First-principles data

Calculations on the gas-phase reaction CH3C(CH2)NC(CH3)NC(CH3)CH3 → CH3C(CH2)NCNC(CH3)CH3 + CH3 with ωB97M(2)//PBE0-D3(BJ) (remark: not checked against measurements) yield a reaction enthalpy at 298 K of 356.1 kJ/mol.
Calculations on an interstitial Ta atom in gallium antimonide with DD-RSH-CAM yield a distance from the Ta atom to its nearest neighbour, Ga (charge +2) of 2.77 Å, a distance from the Ta atom to its nearest neighbour, Ga (charge +1) of 2.62 Å, a distance from the Ta atom to its nearest neighbour, Ga (charge 0) of 2.59 Å and a distance from the Ta atom to its nearest neighbour, Ga (charge -1) of 2.57 Å.
With DFT (r2SCAN), we obtain for H trapped at a vacancy of Nb in tetragonal niobium trialuminide [I4/mmm] (H next to 4 Al) (remark: rough, from a coarse k-mesh) a relaxation volume of -1.6 Å³.
Calculations on the dipolar dissociation (DD) channel e⁻ + MoSCl$_{3}$ → Cl⁻ + [MoSCl$_{2}$]⁺ + e⁻ (gas phase) with PBE0-D3(BJ)//ωB97X-D3(BJ) (remark: not checked against measurements) yield a thermochemical threshold energy at 0 K of 8.61 eV.
Calculations on the decomposition of chemisorbed or physisorbed Ti(NH$_{2}$)Cl$_{4}$ to surface-bound Ti(NH)Cl$_{4}$ and H on N/Ti-terminated TiN(100) with RPBE//rev-vdW-DF2 yield an activation barrier from the adsorbed reactant of 1.39 eV.
Calculations on Mo at the (11$\bar{2}$3)[1$\bar{1}$00] symmetric tilt grain boundary of hcp Ru (substituting for Ru 1.7 Å from the boundary plane, one solute atom per 0.83 nm²) with DFT (r2SCAN) (remark: this method missed its lab check) yield a segregation energy from a substitutional site in bulk Ru (negative if bound) of -0.20 eV.
Calculations on the reaction Hacac → acac* + H* (by O-H scission, opening one of the surface's Si-O bonds; Hacac = acetylacetone (enol)) on methyl-functionalized amorphous SiO$_{2}$ (model of SiOCH) with 2.8 Si-CH$_{3}$/nm² and 1.4 OH/nm² (1.45 nm² cell) with optB88-vdW//r²SCAN+rVV10 (remark: not checked against measurements; one patch of a glass that a learned potential made; the slab may have a lower form) yield a reaction energy (from the separated reactants to the adsorbed products) of -1.01 eV.
Calculations on m-phase HfO$_{2}$ (P21/c) with a silicon content of 6.25% of all cations (clamped to the polar phase's (111) plane at -1% biaxial strain, in its own lowest orientation, one quasi-random Hf30Si2O64 cell) with r²SCAN+rVV10 (remark: not checked against measurements; the monoclinic phase is strongly distorted) yield an energy relative to the polar Pca21 film of -10.2 meV per formula unit.
Calculations on magnesium and silicon co-doped AlN, rocksalt phase, at 4.17% and 4.17% of the cation sites, respectively (stress-free, one quasi-random Al44Mg2Si2N48 cell) with DFT (LDA) (remark: the same calculation in r2SCAN+rVV10 missed its lab check) yield an energy relative to the wurtzite phase of 207.1 meV per formula unit.
With LAK on r²SCAN geometries, we obtain for Al-doped Si$_{3}$Ge (P-4m2, 1.56% of Ge sites substituted, 1.9×10²⁰ cm⁻³) (ordered alloy, periodic array of neutral dopants, at the undoped r2SCAN lattice, no spin-orbit coupling) (remark: not checked against measurements) a Fermi level below the valence band edge of 0.110 eV and a Fermi level below the conduction band edge of 1.011 eV.
With harmonic transition-state theory on optB88-vdW//rev-vdW-DF2, we obtain for H$_{2}$O* + Cl* → HCl* + OH* on Mo(321) (remark: the same calculation in rev-vdW-DF2 missed its lab check on barriers) a log10 of the forward rate constant in s⁻¹ (200 °C, per site at unit coverages) of 2.1, a log10 of the forward rate constant in s⁻¹ (300 °C, per site at unit coverages) of 3.8, a log10 of the forward rate constant in s⁻¹ (400 °C, per site at unit coverages) of 5.1 and a log10 of the backward rate constant in s⁻¹ (300 °C, per site at unit coverages) of 12.1.
With B2GP-PLYP-D3(BJ)//ωB97X-D3(BJ), we obtain for the gas-phase dissociation AlMe2(OEt) → AlMe(OEt) + CH3 (remark: not checked against measurements) a bond dissociation energy at 0 K of 3.44 eV.
With DFT (LDA), we obtain for wurtzite GaN with Sr on 12.5% of the cation sites and Ge on 12.5% of the cation sites (stress-free, one quasi-random Ga36Sr6Ge6N48 cell, single domain) (remark: not checked against measurements) an elastic constant C11 of 275 GPa, an elastic constant C12 of 125 GPa, an elastic constant C13 of 99 GPa, an elastic constant C33 of 301 GPa and an elastic constant C44 of 72 GPa.
With rev-vdW-DF2, we obtain for Al(N(CH3)2)2(EtCp) adsorbed on Al/Co-terminated CoAl(110) a zero-point energy change on adsorption of -0.02 eV, a net Bader charge on the adsorbate of -0.70 e, a work function change on adsorption (one adsorbate per 1.6 nm²) of -0.89 eV and a highest harmonic wavenumber of the adsorbate of 3090 cm-1.
Calculations on the aqueous conversion of [Ru(C2H5O7P2)(OH)(H2O)3]⁻ (octahedral, doublet, ligand bound by 2 phosphoryl O, protonated at alcohol O and phosphoryl O) to [Ru(C2H6O7P2)(OH)2(H2O)2]⁻ (octahedral, doublet, ligand bound by 2 phosphoryl O, protonated at alcohol O and phosphoryl O ×2) (balanced by liquid water; ligand, in any protonation state: 1-hydroxyethane-1,1-diphosphonate) with ωB97M-V/SMD//B3LYP-D4 with no outer waters (remark: not checked against measurements) yield a standard Gibbs energy change at 25 °C of 0.2 kJ/mol.
With r²SCAN-D4//ωB97X-D3(BJ), we obtain for the dipolar dissociation (DD) channel e⁻ + InF$_{3}$(C$_{2}$H$_{4}$) → F⁻ + [InF$_{2}$(C$_{2}$H$_{4}$)]⁺ + e⁻ (gas phase) (remark: not checked against measurements) a thermochemical threshold energy at 0 K of 9.11 eV.